Calculated properties

Task: estimate the DFT-r2SCAN result for a suspended (0001)-oriented film, 1.3 nm in thickness, of hexagonal TaN (space group P-6m2) (9-atomic-layer slab, Ta termination on both surfaces, ordered N overlayer adsorbed on the upper one at a coverage of 6.7 atoms/nm², 300 K, current ∥ [11-20]) (remark: not checked against measurements; a slightly lower magnetic state may exist; for the clean film: magnetic here, unlike the bulk, perhaps spuriously; for the clean film: functionals differ widely on its moments; for the clean film: not relaxed again in its lowest spin state; for the clean film: another spin state competes).
Answer: ratio to the clean film's ballistic conductance (along the same crystal direction) 1.15